{"compound": "tetragonal La3SnO2", "space_group": "#139", "system": "point defect La_i[0], 30-atom cell, chemical potentials of the pure elements", "method": "r²SCAN+SOC", "remark": "doubtful: it includes the strain energy of another functional's geometry", "formation enthalpy [eV]": 3.41}
{"compound": "monoclinic W2Mo3S5Se5", "space_group": "#8", "system": "two-dimensional structure, 2 layers thick", "method": "r²SCAN+rVV10", "cleavage energy E_cl [J m⁻²]": 0.38}
{"compound": "TiRuSi", "space_group": "Pnma", "system": "Ge substituting for Si, 1 in 8", "method": "r²SCAN", "energy of substitution [eV]": 0.67}
{"compound": "Pt3SSe2Te3", "space_group": "Cm", "method": "HSE", "calculated VBM–CBM gap [eV]": 0.00}
{"compound": "Hf2TiC2", "space_group": "C2/m", "system": "(001) surface, 11.7 Å film", "method": "HSE", "work function [eV]": 2.68}
{"compound": "Zr3Pd4Sb4", "space_group": "P1", "system": "neutral Pd vacancy (site 3 of 4), 33-atom cell", "method": "GGA-PBEsol", "DOS within ~0.4 eV of E_F [states/eV per atom]": 0.382}
{"compound": "K4InBr2Cl3", "space_group": "C2/m", "method": "HSE12s", "remark": "doubtful: it includes the strain energy of another functional's geometry", "ΔH_mix relative to K4InBr5 (I4/m) and K4InCl5 (I4/m) [meV atom⁻¹]": 5.938}
{"compound": "tetragonal CaMg2Cu4", "space_group": "#139", "system": "(100) surface, 16.4 Å thick", "method": "GGA-PBEsol", "E_surf [J m⁻²]": 1.30}
{"compound": "TiCrIr6", "space_group": "P-6m2", "system": "Ni substituting for Ir (site 2 of 2), 1 in 18", "method": "r²SCAN", "DOS within ~0.4 eV of E_F [states/eV per atom]": 0.597}
{"compound": "Sc4IrNiCu2", "space_group": "R-3m", "system": "neutral Ir vacancy, 32-atom cell", "method": "BEEF-vdW", "DOS within ~0.4 eV of E_F [states/eV per atom]": 0.771}
{"compound": "rhombohedral Sc5Ti3N8", "space_group": "#166", "method": "r²SCAN+SOC", "E_form [eV per atom]": -2.11}
{"compound": "trigonal Zn6TeS5", "space_group": "#157", "method": "HSE", "calculated VBM–CBM gap [eV]": 2.82}
{"compound": "A15 niobium-germanium", "space_group": "#223", "system": "point defect Fe_Ge, 1/8 substitution", "method": "SCAN+rVV10", "remark": "doubtful: it includes the strain energy of another functional's geometry", "energy of substitution [eV]": 1.75}
{"compound": "hexagonal MgRh2", "space_group": "#194", "system": "(10-10) surface, 4.4 Å thick", "method": "HSE", "work function [eV]": 4.09}
{"compound": "NbPd4", "space_group": "I4/m", "system": "neutral Nb vacancy, 40-atom cell, Nb-rich", "method": "MACE-MPA-0 (machine-learned potential)", "formation enthalpy [eV]": 2.96}
{"compound": "tetragonal K2MnI2Cl4", "space_group": "#139", "method": "r²SCAN", "magnetic moment [Bohr magnetons per atom]": 0.33}
{"compound": "In4N3P", "space_group": "Pm", "system": "neutral P interstitial, 32-atom cell", "method": "HSE12s", "calculated energy separation between the highest filled and lowest empty states [eV]": 0.557, "total spin moment m_s of the cell [Bohr magnetons]": 1, "largest local spin magnetic moment μ_spin [Bohr magnetons]": 0.246}
{"compound": "orthorhombic Cu2InSn", "space_group": "#59", "system": "(100) surface, 8.2 Å thick", "method": "SevenNet-l3i5 (machine-learned potential)", "E_surf [J m⁻²]": 0.71}
{"compound": "Cu2Sb-type manganese aluminum germanide", "system": "point defect Sn_Ge, Sn doping level: 25%", "method": "HISS", "DOS within ~0.4 eV of E_F [states/eV per atom]": 0.273, "spin polarisation of the electronic states near the Fermi level [%]": -7.84, "total spin moment m_s of the cell [Bohr magnetons]": 15.22, "largest local spin magnetic moment μ_spin [Bohr magnetons]": 4.093}
{"compound": "trigonal Y2ScAg3S6", "space_group": "#157", "method": "SCAN+rVV10", "harmonic average of the effective mass of holes over crystal directions [m0]": 0.855, "ΔH_mix relative to YAgS2 (P3m1) and ScAgS2 (P3m1) [meV atom⁻¹]": 7.333}
{"compound": "Ti3Ni2Si4", "space_group": "C2/m", "system": "(001) surface, 13.6 Å film", "method": "HSE", "DOS within ~0.2 eV of E_F [states/eV per atom]": 0.398}
{"compound": "TaNb2CrN2", "space_group": "P4/nmm", "method": "PBEsol+DMFT", "maximum long-time d-shell magnetic moment in the paramagnetic phase [Bohr magnetons]": 0.154, "largest equal-time local magnetic moment of any d shell [Bohr magnetons]": 1.953, "ratio of the quasiparticle effective mass to the band mass": 1.121}
{"compound": "Sc5Pd4Al", "space_group": "P4/mmm", "system": "(101) surface, 9.7 Å film", "method": "HSE", "calculated VBM–CBM gap [eV]": 0.00}
{"compound": "tetragonal BeCu2SiTe4", "space_group": "#121", "method": "HISS", "calculated max. energy gap near E_F [eV]": 1.240, "calculated energy separation between the highest filled and lowest empty states [eV]": 1.240}
{"compound": "orthorhombic CuAgIn4As2Te4", "space_group": "#21", "method": "HSE", "remark": "doubtful: it includes the strain energy of another functional's geometry", "ΔH_mix relative to CuIn2AsTe2 (I-4m2) and AgIn2AsTe2 (I-4m2) [meV atom⁻¹]": 1.750}
{"compound": "weberite-type Na2Te2O7", "method": "HSE", "calculated max. energy gap near E_F [eV]": 2.615, "calculated energy separation between the highest filled and lowest empty states [eV]": 2.615}
{"compound": "ZrNi2Si2", "space_group": "I4/mmm", "system": "Li substituting for Si, 1 in 10", "method": "r²SCAN+rVV10", "DOS within ~0.4 eV of E_F [states/eV per atom]": 0.613}
{"compound": "rhombohedral Sc4Pd2AgGa", "space_group": "#166", "system": "point defect Sc_Pd[0], 32-atom cell, chemical potentials of the pure elements", "method": "GGA-PBEsol", "formation enthalpy [eV]": 2.19}
{"compound": "tetragonal Zr4FeNi", "space_group": "#97", "system": "point defect Cu_Ni, 1/4 substitution", "method": "HSE", "energy of substitution [eV]": 0.91}
{"compound": "rhombohedral SrPdF6", "space_group": "#166", "system": "(11-20) surface, 7.3 Å thick", "method": "HISS", "ionization potential (IP) [eV]": 11.39}
{"compound": "pyrite-type rhodium dioxide", "system": "(110) surface, 5.1 Å thick", "method": "GGA-PBEsol", "E_surf [J m⁻²]": 1.96}
{"compound": "corundum-type titanium(III) oxide", "space_group": "#167", "system": "point defect H_O, H doping level: 4.17%", "method": "HSE", "remark": "doubtful: the cell isn't fully relaxed", "DOS within ~0.4 eV of E_F [states/eV per atom]": 0.088}